First-principles data

Calculations on HfO₂ [No. 14] (baddeleyite phase, a < b < c, β = 100°, under hydrostatic tensile stress) with r2SCAN (remark: not checked against measurements; the functionals may not fail in the same way) yield an ideal strength normalized by the triaxial modulus 3B of 0.025.